Computed values

formula	space group	case	theory	remark	result
ZrO2 (polar orthorhombic, Pca2_1) co-doped with Y on 6.25% and Sc on 6.25% of cation sites, with charge-compensating vacancies on 3.12% of the O sublattice	-	zero stress, single Zr28Y2Sc2O62 SQS, lowest-energy unconstrained switching path found, 32 f.u. reversed	r2SCAN+rVV10	a more distorted form of the stress-free polar phase is lower	volume per cation site at the transition state 34.16 Å^3; calculated bandgap (at the transition state) 4.15 eV
amorphous Al2O3 surface with 7.2 fluorine atoms per square nanometer	-	etch step *AlF2 + *O + HF(g) + H2O(g) → *AlF2-F + *O-H + H2O(g) (HF splitting its H-F bond over AlF2 and O, with H2O as the proton's relay), site whose aluminum atom initially binds F, F, O and O at 1.65, 1.72, 1.79 and 1.82 Å respectively, in-plane cell area 1.11 nm²	r2SCAN+rVV10	not checked against measurements; a better way to the gas may need less; a higher saddle may lie on the way; one patch of a glass that a learned potential made; one site of one small amorphous model; other bonds change too; the barrier may be largely the molecule's release from another site; the saddle covers only a later part of the step; the surface is metastable, as it has a lower form	effective activation energy E_a,eff (largest rise from any state to any subsequent state, desorption included) 1.62 eV
melt-quenched amorphous InGaZnO4 (quench rate 270 K/ps)	-	O atom (bonded to 1 In and 2 Ga at 1.85 to 2.09 Å), quenched structure 6, no defects	LAK on r2SCAN geometries	such values missed their lab check; a learned potential made the glass	¹⁷O quadrupole coupling C_Q (eQV_zz/h) 5.69 MHz
O-site vacancy in amorphous quaternary In–Ga–Zn–O, In:Ga:Zn = 2:1:1	-	3-site average, 2 In + 1 Ga around O	DFT-HSE06	a learned potential made the glass; not checked against measurements; the RPA puts such levels lower in energy; some of its traps are shallow in r2SCAN, and may ionise in a larger cell	transition level ε(2+/0) measured down from the CBM 0.14 eV; (+2/0) charge transition level below the conduction band minimum, after any downhill hop in each charge state -0.27 eV; E_CBM − E(+2/0) with both charge states at the same site 0.14 eV
bond scission of adsorbed CCOH that gives CCO* and H* on ruthenium (0001)	-	-	RPBE//rev-vdW-DF2	not checked against measurements	energy change of the surface reaction, each species adsorbed on its own -0.77 eV
clean stepped Si(001)-2×1 with rebonded SB steps	-	reaction SiH3Cl(g) → SiH2Cl* + H* (dissociative adsorption) at two neighbouring rebonded atoms at a step's foot (bare Si and bare Si), surface supercell of 4.73 nm²	HSE06-D3(BJ)//r2SCAN+rVV10	r2SCAN+rVV10 missed its lab check on barriers; the steps were kept buckled, though a level form with spins is lower in some methods	activation barrier from the adsorbed state 0.11 eV; relative energy of the transition state (zero = separated reactants) -0.51 eV; overall energy barrier (largest rise from any state to a later one) 0.11 eV
the gas-phase insertion SiCl4 + SiH2 → SiH2ClSiCl3	-	-	ωB97M-V//ωB97X-D3(BJ)	-	Δ_rH(298 K) -216.0 kJ/mol; ΔG of reaction at 100 °C and 1 bar -165.5 kJ/mol; ΔG of reaction at 200 °C and 1 bar -151.0 kJ/mol; ΔG of reaction at 300 °C and 1 bar -136.5 kJ/mol; ΔG of reaction at 400 °C and 1 bar -122.0 kJ/mol
4H-silicon carbide	-	Si-site Fe, polytype 4H, site Si_h, q = +1, unpaired electrons: 1, N_def = 1E20 cm^-3, carrier scattering excluded, direction-averaged	r2SCAN + T-matrix and Boltzmann transport	this method missed its lab check on dopants that give free carriers; the defect's scattering is probably a little low; leaves out scattering by the defect's spin or reorientation	κ_lat at 300 K with the defect modeled as a pure force-constant perturbation 324 W/m·K
MoF6 on clean Ti(0001)	-	coverage 0.84 per nm², reacted: split into MoF2 (on Ti) and 4 × F (on Ti), 4 Mo-F bonds opened	rev-vdW-DF2	the same calculation in r2SCAN+rVV10 missed its lab check; the program warned about an electronic state; other products may be lower	reactive adsorption energy from the gas (negative if exothermic) -12.70 eV
gas-phase ligand-exchange reaction CuCl + BH3 → CuH + BH2Cl	-	-	ωB97M-V//ωB97X-D3(BJ)	not checked against measurements	Δ_rH(298 K) 21.5 kJ/mol; ΔG of reaction at 100 °C and 1 bar 19.6 kJ/mol; ΔG of reaction at 200 °C and 1 bar 19.1 kJ/mol; ΔG of reaction at 300 °C and 1 bar 18.6 kJ/mol; ΔG of reaction at 400 °C and 1 bar 18.1 kJ/mol
transfer of a cyclo[CCHCHCHCH] ligand from Ni(cyclo[CCHCHCHCH])(NO)* to the Si-terminated NiSi2(111) surface, leaving Ni(NO)*	-	-	RPBE//rev-vdW-DF2	this method puts whole depositions too far uphill	energy change of the surface reaction, each species adsorbed on its own 0.09 eV
gas-phase reaction Mo(OEt)6 → MoH(OEt)5 + MeCHO	-	-	ωB97M(2)//PBE0-D3(BJ)	not checked against measurements	ΔH_rxn at 298 K 152.0 kJ/mol
gas-phase reaction Al(NEt2)3 → Al(NEt2)2 + NEt2	-	-	ωB97M-V//PBE0-D3(BJ)	not checked against measurements	reaction enthalpy for bond cleavage at 298 K 396.6 kJ/mol; reaction Gibbs energy, Δ_rG, at T = 298 K and p = 1 bar 334 kJ/mol; reaction Gibbs energy, Δ_rG, at T = 500 K and p = 1 bar 290 kJ/mol; reaction Gibbs energy, Δ_rG, at T = 700 K and p = 1 bar 246 kJ/mol
bare TiSi2 (001) substrate (C54 phase)	-	surface Ti atom (bonded to 8 Si, and to F of the adsorbate; 0.1 Å above the adsorbate-free surface's top heavy atom) beside intact adsorbed MoF6, coverage 0.64 × 10¹⁴ cm⁻²	PBEsol ΔSCF on r2SCAN+rVV10 geometries	its lab check passed, but had no case like this; the thin slab distorts; the surface is metastable, as it has a lower form; partly dissociated, with a bond stretched by over 18%; its calibration, in a metal, may not carry over; at best metastable, as a reacted form is lower; a bond of the surface opens	BE(Ti 2p3/2) relative to the Fermi edge with single-line experimental calibration 454.17 eV
gaseous GeH	-	name: germylidyne radical	binary-encounter-Bethe (BEB) theory on Hartree-Fock orbitals with an ωB97M-V threshold	not checked against measurements	electron kinetic energy at the ionisation cross-section peak (E_peak) 46 eV
the gas-phase reaction GeCl3(OEt) → GeHCl3 + MeCHO	-	-	ωB97M-V//PBE0-D3(BJ)	not checked against measurements	one-step enthalpic barrier at 298 K 275.0 kJ/mol; activation Gibbs energy ΔG‡ at 298 K and 1 bar for a single step 272 kJ/mol; activation Gibbs energy ΔG‡ at 500 K and 1 bar for a single step 270 kJ/mol; activation Gibbs energy ΔG‡ at 700 K and 1 bar for a single step 268 kJ/mol
β-silicon nitride	-	pair made of a Si-site vacancy and a N-site vacancy, charge 0, spin 1/2, on the N site with 3 Si at a mean 1.73 Å, about Cs symmetry, nucleus: Si with 4 N at 1.71 to 1.75 Å, 1.71 Å from the atom with the most spin, mean of 2 alike	DD-PBE0 on HSE06 geometries	the isotropic part lacks core polarization	isotropic hyperfine interaction with the ²⁹Si nucleus 29.1 MHz; axial component b of the ²⁹Si hyperfine tensor (A∥ = a + 2b) -1.57 MHz
gas-phase dissociative electron attachment e⁻ + TMCTS → C3H13O4Si4 (SMILES C[SiH]1O[SiH]O[SiH](C)O[SiH](C)O1) + CH3⁻	-	parent molecule: 2,4,6,8-tetramethylcyclotetrasiloxane	B2GP-PLYP-D3(BJ)//ωB97X-D3(BJ)	not checked against measurements	thermochemical threshold at 0 K 4.01 eV
amorphous Ga-Zn oxide (Ga:Zn = 1:5)	-	Zn atom (neighbours O at 1.89, 1.94 and 2.03 Å; nearest metal Zn at 2.83 Å; 1.94 Å from the defect) at an O vacancy (charge +1; the missing O was bonded to 1 Ga and 2 Zn; nearest metals Ga at 1.8 Å, Zn at 1.9 Å, Zn at 2.0 Å, Zn at 3.2 Å and Ga at 3.2 Å)	DFT-r2SCAN	a learned potential made the glass; this form is never the stable one in HSE06	s-orbital spin population in the atom's PAW sphere 0.027 electrons; p-projected spin density integrated over the atomic PAW sphere 0.033 electrons; on-site d spin population (PAW sphere) 0.009 electrons
Si–Si scission by aqueous HF/H3O⁺ in Si(SiH3)F2-SiH3 (Si cluster model)	-	microsolvated by 3 additional H2O, c(preassociated etchant) = 1 mol/L, associative path	r2SCAN-D4/SMD//B3LYP-D4	this method missed its lab check	largest free energy barrier at 25 °C measured from the reactants or any preceding minimum 107.7 kJ/mol; decadic logarithm of the Eyring–Polanyi rate per bond in s⁻¹ at 25 °C with the pre-formed etchant complex at 1 mol dm⁻³ -6.1
monoclinic HfO2	P21/c	interstitial B, net spin 1 μB at charge -2 and 0 μB at charge -3, in a metastable form at charge -3	HSE06 + one-dimensional multiphonon theory	one charge is never the lowest (negative U); such values missed their lab check badly, and real capture can be far faster	electron capture cross section by direct multiphonon emission at 300 K for the defect in charge state -2 6.9e-19 cm²; electron capture cross section by direct multiphonon emission at 150 K for the defect in charge state -2 5.8e-20 cm²; electron capture cross section by direct multiphonon emission at 450 K for the defect in charge state -2 2e-18 cm²; C_n (300 K, direct multiphonon capture, defect charge q = -2 before capture) 6.5e-12 cm³/s; thermal activation energy of σ_n near 300 K, electron capture at q = -2 0.08 eV
Al3Lu	Pm-3m	Lu on Al's site	DFT-r2SCAN	-	relaxation volume in a 216-site supercell 17.6 Å^3; nearest defect atom–Al distance 2.99 Å; QTAIM charge of the Lu defect atom 1.04 e
few-layer MoSe2 (N = 3) with an AbA-BcB-CaC stacking pattern	-	registry given bottom first, anions in caps	r2SCAN+rVV10	-	lattice constant a (taken from the isolated layer and kept fixed) 3.302 Å; potential step (top vacuum minus bottom vacuum) -98.4 mV; out-of-plane 2D polarization (positive upward) -0.871 pC/m
gas-phase dissociative ionization e⁻ + HfCl(NMe2) → HfCl + NMe2⁺ + 2 e⁻	-	-	ωB97M-V//ωB97X-D3(BJ)	not checked against measurements; the spin-orbit correction may lower a closed shell slightly too much; a ground state's spin is unsure; the ion is taken intact, though it has a lower isomer	thermochemical threshold at 0 K 12.85 eV